Computed values

* Zr2InN [P6_3/mmc]: AM05 mean density of states in a window of roughly ±0.2 eV centred on EF 0.398 states/eV per atom
* Ba2TiSnS6 [P4mm], (001) in-plane biaxial strain of -2.4%: LDA (remark: doubtful: it relaxed to a cell whose proportions differ from the given one's by over 8%) mean density of states in a window of roughly ±0.2 eV centred on EF 0.275 states/eV per atom, E(ε) − E(0) 5.118 meV per atom, ⟨σ∥⟩ (tension positive) -1.062 GPa